At the PET-MAD-S 1.6 (machine-learned potential) level, Au2NiSn (R3m) (+5.4% shear strain between [1-100] and [0001]) shows a strain energy of 2.226 meV atom⁻¹ and a σ$_{shear}$ of 0.714 GPa.
According to HSE06@PBE, In$_2$SeS (#160) has a calculated lowest direct band-gap energy E$_{dir}$ of 1.233 eV.
According to EAM (force field), MgPt2 (Fd-3m) (on the lattice of MgNi2) has a VRH shear modulus G of 62.12 GPa, a polycrystalline Young's modulus (Hill) of 172.4 GPa, an elastic stiffness c11 of 351.2 GPa, an elastic stiffness c12 of 207.4 GPa, an elastic stiffness c44 of 56.33 GPa and a Poisson's ratio (Voigt–Reuss–Hill average) of 0.388.
At the r2SCAN meta-GGA level, ZrTiTa$_2$Hf$_4$Ge$_4$ (#25) shows a DOS near E$_F$ (about ±0.4 eV) of 0.654 states/eV per atom.
According to GAM, AgNiI$_4$ (#5) has a total magnetic moment per atom of 0.0 Bohr magnetons per atom.
According to r2SCAN meta-GGA, Ga2AlN2P (P3m1) (at 5 GPa) has a DOS near E$_F$ (about ±0.2 eV) of 0.068 states/eV per atom.
At the SCAN level, Ge$_3$Sn$_4$ (#161) (remark: doubtful: it includes the strain energy of another functional's geometry) shows a ΔE$_f$ of 0.2 eV/atom.
According to r2SCAN meta-GGA, Mn$_2$Co$_5$Si (#55) (remark: doubtful: the cells may differ in a second way, such as a distortion that only some of them made, so their differences needn't come from the stated change) has a V/N of 11 Å^3/atom.
According to MACE-MPA-0 (machine-learned potential), Al$_2$AsSb (#39) has a bulk modulus K of 62 GPa.
At the MS2 level, HgAsSb (P3m1) shows a V/N of 24 Å^3/atom.
According to SevenNet-0 (machine-learned potential), V$_2$NbCu$_3$ (#123) has a lowest zone-center optical phonon frequency (negative if imaginary) of 87.98 cm-1.
At the GGA-PBEsol level, BaVO3 (Pm-3m) (+1.5% uniaxial strain along [111]) (remark: doubtful) shows a largest local magnetic moment (spin contribution) of 0.274 μ_B.
At the B1WC level, BaVAsO$_6$ (#162) (remark: doubtful: it includes the strain energy of another functional's geometry) shows an energy relative to the P312 ordering of -21.34 meV atom⁻¹.
According to WC, Ba$_2$Sr$_2$Sb$_2$O (#139) (remark: doubtful: it includes the strain energy of another functional's geometry) has a ΔE$_f$ of -1.6 eV/atom.
At the optB86b-vdW+SOC level, PuGe$_2$ (#15) (+2.25% uniaxial strain along [001]) (remark: doubtful: the cells may differ in a second way, such as a distortion that only some of them made, so their differences needn't come from the stated change) shows a DOS near E$_F$ (about ±0.4 eV) of 1.667 states/eV per atom.
According to PET-OMAD-S+D3(BJ) (machine-learned potential), Rb$_2$SbSeCl$_5$ (#107) (+3.38% shear strain between [110] and [001]) has a strain energy of 1.265 meV atom⁻¹ and a σ$_{shear}$ of 0.428 GPa.
At the HLE16 level, K3Ba6Bi2SbO3 (C2/m) shows a hole effective mass (harmonic mean over directions) of 0.384 mₑ.
At the SCAN level, Zr$_3$NbTi$_2$Ge$_4$ (#38) (+1.6% biaxial strain in the (100) plane) shows a DOS near E$_F$ (about ±0.2 eV) of 0.775 states/eV per atom.
At the HSE06 hybrid DFT level, MoAsP (#29) shows a calculated VBM–CBM gap of 0.0 eV.
According to GGA-PBEsol, Mo$_4$Mn$_5$CrFe$_2$ (#12) has a calculated VBM–CBM gap of 0.0 eV.
According to DFT-LDA, Au$_2$RuBr$_6$ (#148) has a ΔE$_f$ of -0.5 eV/atom.
At the SevenNet-0 (machine-learned potential) level, ZnGeF$_6$ (zinc hexafluorogermanate) (#163) shows a lowest zone-center optical phonon frequency (negative if imaginary) of 83.40 cm-1.
According to HSE06 hybrid DFT, SiGe (#156) has a calculated VBM–CBM gap of 1.2 eV. Measurements on Si0.5Ge0.5 (alloy, amorphous) find an optical gap of 1.43 eV (film, hydrogenated a-Si,Ge:H, about 50 at.% Ge, magnetron sputtered, Tauc plot).
According to GGA-PBEsol, TaNb$_3$As$_4$Se$_4$ (#5) (at 10 GPa) has a V/N of 17 Å^3/atom.
At the DFT-LDA level, PtMo$_2$Se$_4$Te$_2$ (#156) (remark: doubtful: it includes the strain energy of another functional's geometry) shows a ΔE$_f$ of -0.2 eV/atom.
At the HSE06 hybrid DFT level, NaBaZnSb (#216) shows a density of 4.540 g/cm³, an average nearest-neighbor distance ⟨d$_{NN}$⟩ of 3.456 Å, an a-axis lattice constant of 7.981 Å and a ⟨d$_{NN}$⟩ (Zn site, 8-fold coordination) of 3.456 Å.
According to r2SCAN meta-GGA, InGa$_3$Al$_4$N$_8$ (#156) (+0.75% uniaxial strain along [0001]) has a calculated VBM–CBM gap of 1.7 eV.
At the HSE06 hybrid DFT level, Ba3NiO4 (R-3c) (-1% uniaxial strain along [0001]) shows a calculated VBM–CBM gap of 3.5 eV.
According to r2SCAN meta-GGA, In$_7$NP$_6$ (#119) has a ΔE$_f$ of -0.3 eV/atom.
At the rVV10 level, Pu$_4$BiN$_3$ (#221) shows a total magnetic moment per atom of 2.5 Bohr magnetons per atom.
According to GGA-PBEsol, Sr3CoPtO6 (R-3c) has a total magnetic moment per atom of 0.3 Bohr magnetons per atom.
At the GGA-PBEsol level, Sn$_3$Si$_3$C$_4$Ge$_2$ (#156) (at 2 GPa) shows a DOS near E$_F$ (about ±0.4 eV) of 0.138 states/eV per atom.